Computed values

HfNi, film with its surfaces parallel to the (010) planes, thickness t ≈ 15 Å by PW91 => average DOS within approximately ±0.2 eV of the Fermi level 0.731 states/eV per atom
Nb5CN4 (I4/m), (110) surface, 19.7 Å film by r²SCAN => average DOS within approximately ±0.2 eV of the Fermi level 0.373 states/eV per atom
MoRu(11-20) surface (P-6m2, #187), 5.5 Å thick by GGA-PBE => average DOS within approximately ±0.2 eV of the Fermi level 1.182 states/eV per atom
rock-salt indium monoarsenide(001) surface (Fm-3m, #225), 17.3 Å thick by GGA-PBE => average DOS within approximately ±0.2 eV of the Fermi level 0.612 states/eV per atom
B2 cobalt monoaluminide(110) surface, 4.0 Å thick by WC => average DOS within approximately ±0.2 eV of the Fermi level 1.380 states/eV per atom
PtCu5 (P-3m1), (10-10) surface, 4.5 Å film by GGA-PBEsol => average DOS within approximately ±0.2 eV of the Fermi level 0.435 states/eV per atom
tetragonal BaFe2As2 (I4/mmm), (100) surface, 11.7 Å film by GGA-PBE (remark: doubtful) => average DOS within approximately ±0.2 eV of the Fermi level 1.123 states/eV per atom
Ti2Mo5(100) surface (C2/m, #12), 9.8 Å thick by GGA-PBEsol => average DOS within approximately ±0.2 eV of the Fermi level 0.931 states/eV per atom